cubic Y2O3 (Ia-3), vacancy of Y, charge +2, spin 3/2, on the Y site with 6 O at a mean 2.28 Å, about C2 symmetry, nucleus: Y with 6 O at 2.22 to 2.32 Å, 2.29 Å from the atom with the most spin, mean of 2 alike; HSE06 hybrid DFT (remark: the state is in doubt; the ground state is unsure); net spin on the atom (in its Voronoi cell): -0.008 electrons; net s spin on the atom (in its PAW sphere): -0.001 electrons; net p spin on the atom (in its PAW sphere): -0.005 electrons; net d spin on the atom (in its PAW sphere): -0.010 electrons; net f spin on the atom (in its PAW sphere): 0.001 electrons
gas-phase dissociative ionization e⁻ + HfCpH2 → HfH2 + Cp⁺ + 2 e⁻; PBE0-D3(BJ)//ωB97X-D3(BJ) (remark: not checked against measurements); thermochemical threshold energy at 0 K: 13.01 eV
gaseous TeCl(NH2), name: amidochlorotellurium; r²SCAN-D4//ωB97X-D3(BJ) (remark: not checked against measurements); vertical ionization energy: 8.40 eV; adiabatic ionization energy: 8.21 eV; vertical electron affinity: 0.20 eV; adiabatic electron affinity: 1.60 eV; anion vertical detachment energy: 2.83 eV
dissociation of BOC(CF3)(CHC(CF3)(O))* into hfac* and B* on Rh(111), hfac: hexafluoroacetylacetonate; rev-vdW-DF2 (remark: this method missed its lab check); activation barrier from the adsorbed reactant: 1.54 eV
thermal ALD of CoSi2 on Si-terminated CoSi2(111) from Co(iPr-dad)2, then SiHCl3, then H2, doses: 10 Pa for 2 s then 100 Pa for 10 s then 100 Pa for 10 s, with 5 s purges, iPr-dad: 1,4-diisopropyl-1,4-diazabutadiene; a mean-field microkinetic model on RPBE//rev-vdW-DF2 (worse than guessing on published processes) (remark: this model missed its lab check; growth from the precursor alone may be false; the model has no sink for the precursor's carbon, so any that stays limits growth; some by-products' volatility is assumed; no growth of CoSi2; that may be false, as this functional puts deposition too far uphill); net Co growth per cycle (100 °C): 0.00 atoms/nm²; net Si growth per cycle (100 °C): 0.00 atoms/nm²; net Co growth per cycle (200 °C): 0.00 atoms/nm²; net Si growth per cycle (200 °C): 0.00 atoms/nm²; net Co growth per cycle (300 °C): 0.00 atoms/nm²; net Si growth per cycle (300 °C): 0.00 atoms/nm²
splitting of N2H4* into 2 NH2* on the ruthenium (0001) facet bearing an acetylacetonate (acac) adlayer of 1.9 ligands per nm², 1.59 nm² cell, acac: acetylacetonate; r²SCAN+rVV10//rev-vdW-DF2 (remark: the same calculation in rev-vdW-DF2 missed its lab check on clean surfaces' barriers; any barrier to entering the layer is left out); energy of the transition state relative to the gas-phase reactant: -1.75 eV
WF6 adsorbed on bare Ti-terminated TiN(111), molecular adsorption, coverage 1.08 nm⁻²; r²SCAN+rVV10 (remark: partly dissociated, with a bond stretched by over 18%; the slab's magnetism is unchecked; the slab's magnetism is probably much exaggerated; at best metastable, as a reacted form is lower in r2SCAN+rVV10); shortest bond from adsorbate F to surface Ti: 2.21 Å; largest change in W-F bond length on adsorption: 0.392 Å
single Mg atom on defective monolayer h-BN (free-standing, 4-atom vacancy: one N and its three first neighbours); r²SCAN+rVV10 (remark: not checked against measurements; the atom falls into the opening, which then holds it; leaving the opening costs more); barrier to pass through the sheet from where it lands: 0.00 eV
low-density amorphous InGaZnO4 (5.53 g/cm³), O atom (bonded to 1 In, 1 Ga and 1 Zn at 1.82 to 2.16 Å), melt-quench model no. 7, without defects; r²SCAN with semicore states (remark: such values missed their lab check; a learned potential made the glass); quadrupole coupling C_Q of ¹⁷O: 5.38 MHz
MoSi2-type AlAu2 (I4/mmm), r2SCAN-optimized geometry; r²SCAN + SOC + Boltzmann transport with a constant relaxation time (remark: the same calculation in r2SCAN missed its lab check on Hall coefficients for a constant mean free path; the lattice has imaginary phonons at 295 K in one or more functionals); ordinary weak-field Hall coefficient at 295 K (negative if electron-like) (field along a): 0.759 ×10⁻¹⁰ m³/C; ordinary weak-field Hall coefficient at 295 K (negative if electron-like) (field along c): 0.341 ×10⁻¹⁰ m³/C; ordinary weak-field Hall coefficient at 295 K (negative if electron-like) (averaged over directions): 0.620 ×10⁻¹⁰ m³/C
Mo(110), with half a layer of O in threefold hollows (2×1), surface Mo atom (bonded to 2 H, O and 10 Mo; 1.1 Å below the adsorbate-free surface's top heavy atom) beside the adsorbed product of the step H2 → H* + H* (H2 dissociates at a bond to H), coverage 0.89 per nm²; r²SCAN ΔSCF on r²SCAN+rVV10 geometries (remark: the product may have lower forms); core-level Mo 3d5/2 binding energy (from the Fermi level, calibrated to one measured line): 228.16 eV; core-level Mo 3d5/2 binding-energy shift (relative to the substrate's own line): 0.26 eV; initial-state part of the Mo 3d5/2 shift (relative to the substrate's own line): 0.36 eV; final-state (screening) part of the Mo 3d5/2 shift (relative to the substrate's own line): -0.10 eV
amorphous Ga2O3 (a-Ga2O3), O atom (bonded to 3 Ga; 2.42 Å from the defect) at an O vacancy (charge 0; the missing O was bonded to 3 Ga; nearest metals Ga at 1.4 Å, Ga at 1.6 Å, Ga at 2.1 Å, Ga at 3.0 Å and Ga at 3.4 Å); r2SCAN meta-GGA (remark: such values missed their lab check; a learned potential made the glass); quadrupole coupling C_Q of ¹⁷O: 5.49 MHz; field-gradient asymmetry η: 0.29
bare C54-TiSi2(001), surface Ti atom (bonded to 8 Si, and to O of the adsorbate; level with the adsorbate-free surface's top heavy atom; one of 2 alike) beside intact adsorbed acetic acid, coverage 0.64 per nm²; r²SCAN on r²SCAN+rVV10 geometries (remark: the thin slab distorts; the surface is metastable, as it has a lower form); Bader charge of Ti (ground state): 1.28 e; Bader charge of Ti (with the core hole, counting its charge): 0.89 e; range of the initial-state Ti 2p3/2 shifts over the like atoms (highest less lowest): 0.07 eV
NiAl (110), bare, reaction aniline → NHPh* + H* (by N-H scission), simulation cell cross-section 0.92 nm²; r²SCAN+rVV10 (remark: this method missed its lab check on barriers); activation barrier (from the adsorbed state): 1.08 eV; transition-state energy (relative to the separated reactants): -0.02 eV
tetragonal (P4mm) PbTiO3(001) sandwiched between RuO2-terminated SrRuO3(001) electrodes under short-circuit conditions, 25 cation planes thick, ending in PbO, cubic perovskite SrRuO3 strained to fit the film, abrupt single-domain model, planes counted from the interface that the polarization points away from; r²SCAN+rVV10 (remark: not checked against measurements); mean cation Bader charge in cation plane 25: 1.42 e
a free-standing (01-11) film of 6 cation layers cut from hexagonal (P-3m1) La2O3, indexed on a 3.9 × 3.9 × 6.1 Å cell, 2×1 cell, with 3 HCl taken up on each face per 55 Å² cell; r²SCAN+rVV10 (remark: not checked against measurements; sensitive to the arrangement of H); mean bond length of Cl bound to 2 cations (at the face with the lower vacuum level): 2.93 Å; mean Bader charge of Cl bound to 2 cations (at the face with the lower vacuum level): -0.73 e; mean bond length of Cl bound to 3 cations (at the face with the lower vacuum level): 2.92 Å; mean Bader charge of Cl bound to 3 cations (at the face with the lower vacuum level): -0.73 e; mean bond length of O bound to 3 cations (at the face with the lower vacuum level): 2.24 Å; mean Bader charge of O bound to 3 cations (at the face with the lower vacuum level): -1.30 e